Simulation summary

compound & system & theory & remark & result \\
\hline
rupture of the silicon-silicon bond of SiH$_2$-SiH$_2$ by the aqueous HF$_2$⁻ anion in the SiH$_2$(SiH$_2$)$_4$ ring used to model amorphous silicon & extra explicit waters: 3, etchant: 1 M, mechanism: associative & LC-ωPBE-D3(BJ)/SMD//B3LYP-D4 & this method missed its lab check; rough, as its top isn't a saddle & Gibbs energy barrier at 25 °C (largest rise from the reactants or any minimum reached first) 105.0 kJ/mol; log10 of the Eyring rate per bond in s⁻¹ (25 °C, 1 mol/L of etchant) -5.6 \\
reaction in which Br$_2$ oxidizes the Si-Si bond of the silicon model cluster Si(OH)$_3$-SiH$_3$ in water & 3 additional explicit water molecules, 1 M etchant, single-step oxidation & r2SCAN-D4/SMD//B3LYP-D4 & this method missed its lab check & Gibbs energy barrier at 25 °C (largest rise from the reactants or any minimum reached first) 38.3 kJ/mol; log10 of the Eyring rate per bond in s⁻¹ (25 °C, 1 mol/L of etchant) 6.1 \\
the aqueous cleavage of the Si-N bond of Si(OH)3-NHSiH3 (a cluster model of silicon nitride) by H2F3⁻ & 3 further explicit waters, etchant at 1 mol/L, associative path & r2SCAN-D4/SMD//B3LYP-D4 & this method missed its lab check; ωB97M-V's Si-N barriers are far below those from measured etch rates & Gibbs energy barrier at 25 °C (largest rise from the reactants or any minimum reached first) 43.8 kJ/mol; log10 of the Eyring rate per bond in s⁻¹ (25 °C, 1 mol/L of etchant) 5.1 \\
aqueous Ge(OH)$_3$-OSiH$_3$ + HBr reaction (Ge–O cleavage, SiGe oxide cluster model) & 3 extra explicit H2O, [preassociated etchant] = 1 M, associative mechanism & ωB97M-V/SMD//B3LYP-D4 & this method missed its lab check & Gibbs energy barrier at 25 °C (largest rise from the reactants or any minimum reached first) 43.4 kJ/mol; log10 of the Eyring rate per bond in s⁻¹ (25 °C, 1 mol/L of preassociated etchant) 5.2 \\
Si nitride Si-N scission by H$_3$PO$_4$ (Si(OH)$_3$-NH$_2$ cluster, aqueous phase) & extra explicit waters: 3, etchant: 1 M, mechanism: associative & ωB97M-V/SMD//B3LYP-D4 & this method missed its lab check; ωB97M-V's Si-N barriers are far below those from measured etch rates & Gibbs energy barrier at 25 °C (largest rise from the reactants or any minimum reached first) 26.3 kJ/mol; log10 of the Eyring rate per bond in s⁻¹ (25 °C, 1 mol/L of etchant) 8.2 \\
aqueous cleavage of the As-O bond of As(OH)2-OAs(OH)2 (a cluster model of the native oxide of a III-V compound of As) by H2O2 (keeping its O-O bond) & microsolvated by 3 extra waters, 1 mol/L etchant, associative route, not the most favorable path found & ωB97M-V/SMD//B3LYP-D4 & this method missed its lab check & Gibbs energy barrier at 25 °C (largest rise from the reactants or any minimum reached first) 106.2 kJ/mol \\
the aqueous cleavage of the Si-O bond of SiF2-O in the ring SiF2O(SiH2O)4 (a cluster model of SiO2) by water (helped by H3PO4) & 3 further explicit waters, etchant at 1 mol/L, associative path & LC-ωPBE-D3(BJ)/SMD//B3LYP-D4 & this method missed its lab check & Gibbs energy barrier at 25 °C (largest rise from the reactants or any minimum reached first) 57.8 kJ/mol; log10 of the Eyring rate per bond in s⁻¹ (25 °C, 1 mol/L of etchant) 2.7 \\
the aqueous cleavage of the Si-Cl bond of Si(OSiH3)2(OH)-Cl (a cluster model of SiO2 with leftover Cl) by HF2⁻ & 3 further explicit waters, etchant at 1 mol/L, an alternative to the lowest path found, associative path & r2SCAN-D4/SMD//B3LYP-D4 & this method missed its lab check & Gibbs energy barrier at 25 °C (largest rise from the reactants or any minimum reached first) 29.9 kJ/mol \\
Si-Sn bond breaking by H2O in the water-solvated SiH$_3$-SnH$_3$ cluster model of SiGeSn & pure water, 3 explicit water molecules added, direct reaction, no adduct formed & PBE0-D3(BJ)/SMD//B3LYP-D4 & this method missed its lab check & Gibbs energy barrier at 25 °C (largest rise from the reactants or any minimum reached first) 73.8 kJ/mol; log10 of the Eyring rate per bond in s⁻¹ (25 °C, in pure water) -0.1 \\
aqueous cleavage of the Si-O bond of Si(OSiH3)(OH)2-OSiH3 (a cluster model of SiO2) by water (helped by NH4⁺) & extra explicit waters: 3, etchant: 1 M, mechanism: associative & r2SCAN-D4/SMD//B3LYP-D4 & this method missed its lab check & Gibbs energy barrier at 25 °C (largest rise from the reactants or any minimum reached first) 80.0 kJ/mol; log10 of the Eyring rate per bond in s⁻¹ (25 °C, 1 mol/L of etchant) -1.2 \\
acidic B–O hydrolysis (cluster: B(OH)$_2$-OB(OH)$_2$, model for: B$_2$O$_3$, etchant: aq. H$_3$O⁺) & microsolvated by 3 extra waters, 1 mol/L etchant, associative route, not the most favorable path found & r2SCAN-D4/SMD//B3LYP-D4 & this method missed its lab check; probably too high, as the hydronium must stay beside the bond & Gibbs energy barrier at 25 °C (largest rise from the reactants or any minimum reached first) 64.7 kJ/mol \\
HF-assisted water attack on SiH$_2$(SiH$_3$)–Br (molecular model of halogen-etched silicon) with Si–Br bond rupture in aqueous solution & extra explicit waters: 3, etchant: 1 M, mechanism: associative & LC-ωPBE-D3(BJ)/SMD//B3LYP-D4 & this method missed its lab check; rough, as its top isn't a saddle & Gibbs energy barrier at 25 °C (largest rise from the reactants or any minimum reached first, even off the path) 38.4 kJ/mol; log10 of the Eyring rate per bond in s⁻¹ (25 °C, 1 mol/L of etchant) 6.1 \\
the aqueous cleavage of the Al-N bond of [Al(OH)3-NH2]⁻ (a cluster model of AlN in an alkali) by H3PO4 & 3 further explicit waters, etchant at 1 mol/L, a path on which the metal first binds the new group & PBE0-D3(BJ)/SMD//B3LYP-D4 & this method missed its lab check; the metal has fewer neighbors than in many solids, so may react far more easily than its film; the metal may hold too few waters; ωB97M-V's barriers on metals are below measured ones & Gibbs energy barrier at 25 °C (largest rise from the reactants or any minimum reached first) 22.6 kJ/mol; log10 of the Eyring rate per bond in s⁻¹ (25 °C, 1 mol/L of etchant) 8.8 \\
the aqueous cleavage of the Si-O bond of Si(OSiH3)(OH)2-OSiH3 (a cluster model of SiO2) by HF with HCl & 3 further explicit waters, etchant at 1 mol/L, its parts already together, an alternative to the lowest path found, associative path & LC-ωPBE-D3(BJ)/SMD//B3LYP-D4 & this method missed its lab check & Gibbs energy barrier at 25 °C (largest rise from the reactants or any minimum reached first) 68.1 kJ/mol \\
aqueous cleavage of the Si-N bond of Si(OH)2-NH in the ring Si(OH)2NH(SiH2NH)3 (a cluster model of silicon nitride) by F⁻ & extra explicit waters: 3, etchant: 1 M, mechanism: associative & PBE0-D3(BJ)/SMD//B3LYP-D4 & this method missed its lab check; ωB97M-V's Si-N barriers are far below those from measured etch rates & Gibbs energy barrier at 25 °C (largest rise from the reactants or any minimum reached first) 76.2 kJ/mol; log10 of the Eyring rate per bond in s⁻¹ (25 °C, 1 mol/L of etchant) -0.6 \\
H$_3$PO$_4$-assisted hydrolysis of the B–N bond in the SiBN cluster model B(OH)$_2$-NHSiH$_3$ in aqueous solution & extra explicit waters: 3, etchant: 1 M, mechanism: associative & LC-ωPBE-D3(BJ)/SMD//B3LYP-D4 & this method missed its lab check & Gibbs energy barrier at 25 °C (largest rise from the reactants or any minimum reached first) 62.0 kJ/mol; log10 of the Eyring rate per bond in s⁻¹ (25 °C, 1 mol/L of etchant) 1.9 \\
the aqueous cleavage of the Si-C bond of Si(OSiH3)3-CH3 (a cluster model of a low-k organosilicate) by HF & 3 further explicit waters, etchant at 1 mol/L, an alternative to the lowest path found, associative path & DLPNO-CCSD(T)/CBS//B3LYP-D4 plus ωB97M-V/SMD solvation & this method missed its lab check & Gibbs energy barrier at 25 °C (largest rise from the reactants or any minimum reached first) 191.4 kJ/mol \\
aqueous cleavage of the Hf-O bond of Hf(OH)3-OZr(OH)3 (a cluster model of doped or mixed HfO2) by acid hydrolysis with H3O⁺ & hydrolysis in 1 M etchant with 3 extra explicit solvent waters & PBE0-D3(BJ)/SMD//B3LYP-D4 & this method missed its lab check; the metal has fewer neighbors than in many solids, so may react far more easily than its film; the metal may hold too few waters; ωB97M-V's barriers on metals are below measured ones; forms with a further bridge, which can be much lower, were left out & Gibbs energy barrier at 25 °C (largest rise from the reactants or any minimum reached first) 48.9 kJ/mol; log10 of the Eyring rate per bond in s⁻¹ (25 °C, 1 mol/L of etchant) 4.2 \\
hydrolytic cleavage of the silicon–carbon bond of the low-k organosilicate model compound Si(OH)$_2$F-CH$_3$ by H$_3$O⁺ in aqueous acid & extra explicit waters: 3, etchant: 1 M, mechanism: associative & ωB97M-V/C-PCM//B3LYP-D4 & this method missed its lab check; probably too high, as the hydronium must stay beside the bond & Gibbs energy barrier at 25 °C (largest rise from the reactants or any minimum reached first) 197.9 kJ/mol; log10 of the Eyring rate per bond in s⁻¹ (25 °C, 1 mol/L of etchant) -21.9 \\
H$_3$O⁺-promoted hydrolysis of the Si–N bond of the Si3N4 model cluster Si(OH)$_3$-NH$_2$ in water & microsolvated by 2 extra waters, 1 mol/L etchant, associative route, not the most favorable path found & ωB97M-V/C-PCM//B3LYP-D4 & this method missed its lab check; ωB97M-V's Si-N barriers are far below those from measured etch rates & Gibbs energy barrier at 25 °C (largest rise from the reactants or any minimum reached first) 42.4 kJ/mol \\
aqueous cleavage of the Ge-Ge bond of GeH2(GeH3)-GeH3 (a cluster model of germanium) by HF with HCl & 3 more waters included explicitly, 1 mol dm⁻³ etchant with its components already associated, proceeds directly with no adduct & ωB97M-V/C-PCM//B3LYP-D4 & this method missed its lab check; ωB97M-V's barriers for Ge and SiGe are far above those from measured etch rates & Gibbs energy barrier at 25 °C (largest rise from the reactants or any minimum reached first) 173.8 kJ/mol; log10 of the Eyring rate per bond in s⁻¹ (25 °C, 1 mol/L of preassociated etchant) -17.7 \\
H$_2$O$_2$-induced Ge–Si bond oxidation with F⁻ participation in aqueous medium for a cluster mimicking SiGe (GeH$_2$(SiH$_3$)-SiH$_3$) & stepwise oxidation by 1 molar preassociated etchant with 3 added explicit waters & LC-ωPBE-D3(BJ)/SMD//B3LYP-D4 & this method missed its lab check; ωB97M-V's barriers for Ge and SiGe are far above those from measured etch rates & Gibbs energy barrier at 25 °C (largest rise from the reactants or any minimum reached first) 136.4 kJ/mol; log10 of the Eyring rate per bond in s⁻¹ (25 °C, 1 mol/L of preassociated etchant) -11.1 \\
wet-etch step in which aqueous OH⁻ cleaves SiH$_3$-H at the Si-H bond & extra explicit waters: 3, etchant: 1 M, mechanism: associative & PBE0-D3(BJ)/SMD//B3LYP-D4 & this method missed its lab check & Gibbs energy barrier at 25 °C (largest rise from the reactants or any minimum reached first) 63.9 kJ/mol; log10 of the Eyring rate per bond in s⁻¹ (25 °C, 1 mol/L of etchant) 1.6 \\
aqueous cleavage of the Hf-O bond of Hf(OH)3-OAl(OH)2(H2O) (a cluster model of doped or mixed HfO2) by HF2⁻ & 3 addl. explicit H2O, 1 M etchant, alt. path (not lowest found), ligand association at the metal first & ωB97M-V/SMD//B3LYP-D4 & this method missed its lab check; the metal has fewer neighbors than in many solids, so may react far more easily than its film; the metal may hold too few waters; ωB97M-V's barriers on metals are below measured ones; forms with a further bridge, which can be much lower, were left out & Gibbs energy barrier at 25 °C (largest rise from the reactants or any minimum reached first) 68.1 kJ/mol \\